| compound | space group | functional | result | observed |
|---|---|---|---|---|
| monoclinic I3NbO | C2 | r2SCAN+rVV10 | spontaneous polarization Ps 16.4 μC/cm²; upper bound on the polarization switching barrier 3.3 meV/atom; polar double-well depth (upper bound) 3.3 meV/atom; intrinsic coercive field Ec (upper bound) 1.6 MV/cm; energy of the nonpolar reference structure relative to the polar phase 3.3 meV/atom | - |
| stibiocolumbite (NbO4Sb) | - | r²SCAN | spontaneous polarization Ps 36.9 μC/cm²; upper bound on the polarization switching barrier 2.0 meV/atom; polar double-well depth (upper bound) 2.0 meV/atom; intrinsic coercive field Ec (upper bound) 1.0 MV/cm; energy of the nonpolar reference structure relative to the polar phase 2.0 meV/atom | spontaneous polarisation 15 μC/cm² (orthorhombic, 293 K) |
| monoclinic CaO12Sr3Ti4 | C2 | r²SCAN | spontaneous polarization Ps 16.0 μC/cm²; upper bound on the polarization switching barrier 7.8 meV/atom; polar double-well depth (upper bound) 7.8 meV/atom; intrinsic coercive field Ec (upper bound) 10.2 MV/cm; energy of the nonpolar reference structure relative to the polar phase 7.8 meV/atom | - |
| orthorhombic MoN3Y | Ama2 | r²SCAN | spontaneous polarization Ps 11.8 μC/cm²; upper bound on the polarization switching barrier 32.9 meV/atom; polar double-well depth (upper bound) 23.7 meV/atom; intrinsic coercive field Ec (upper bound) 101 MV/cm; energy of the nonpolar reference structure relative to the polar phase 23.7 meV/atom | - |
| orthorhombic Ag2F7NiSc | Imm2 | r2SCAN+U | spontaneous polarization Ps 3.3 μC/cm²; upper bound on the polarization switching barrier 0.3 meV/atom; polar double-well depth (upper bound) 0.3 meV/atom; energy of the nonpolar reference structure relative to the polar phase 0.3 meV/atom | - |
| orthorhombic Cd2MgSSe2 | Cmc21 | r2SCAN+rVV10 | spontaneous polarization Ps 51.3 μC/cm²; upper bound on the polarization switching barrier 81.8 meV/atom; polar double-well depth (upper bound) 81.8 meV/atom; intrinsic coercive field Ec (upper bound) 25.1 MV/cm; energy of the nonpolar reference structure relative to the polar phase 81.8 meV/atom | - |
| trigonal MgO | P3m1 | r²SCAN | spontaneous polarization Ps 81.2 μC/cm²; upper bound on the polarization switching barrier 213 meV/atom; polar double-well depth (upper bound) -129 meV/atom; intrinsic coercive field Ec (upper bound) 78.4 MV/cm; energy of the nonpolar reference structure relative to the polar phase -129 meV/atom | - |
| monoclinic MnO4PRb | P21 | r2SCAN+U | spontaneous polarization Ps 5.8 μC/cm²; upper bound on the polarization switching barrier 13.5 meV/atom; polar double-well depth (upper bound) 7.9 meV/atom; intrinsic coercive field Ec (upper bound) 57.5 MV/cm; energy of the nonpolar reference structure relative to the polar phase 13.5 meV/atom | - |